First-principles data

Calculations on intermetallic Hf2MnAu (P4/mmm) with HSE yield a density of states within about 0.2 eV of the Fermi level of 0.504 states/eV per atom and a mean Fermi velocity of 3.826 10⁵ m/s.
Calculations on intermetallic YMn2Sn2 (I4/mmm) (at the lattice parameters of YMn2Ge2) with GGA-PBEsol yield a calculated band gap of 0.00 eV.
Calculations on ZnGePAs (R3m) with LDA yield a volume of 20.6 Å³/atom.
Calculations on ordered ZnSn0.5Si0.5As1.5P0.5 (P1) with PBEsol+U yield a calculated band gap of 0.86 eV.
With r²SCAN, we obtain for NaAlPH (P63mc) (at 10 GPa) (remark: without LO-TO splitting) a highest zone-center phonon frequency of 1826 cm-1.
With DD-PBE0, we obtain for BaIn2Te2Se2 (C2) a calculated band gap of 2.42 eV.
With HSE, we obtain for SiPb (Ibam) (at the lattice parameters of SiSn) a calculated band gap of 0.00 eV.
With r²SCAN, we obtain for intermetallic LaAl3 (Pm-3m) a Drude plasma energy (mean over directions) of 5.668 eV and a resistivity times mean free path, ρλ (mean over directions) of 13.96 10⁻¹⁶ Ω m².